DFT results

BaPbCu2Te4 in Imma | HSE06 (remark: doubtful: it includes the strain energy of another functional's geometry) | energy of mixing ΔE_mix (reference states: BaCuTe2 and PbCuTe2, both in space group P4/nmm): -9.787 meV/atom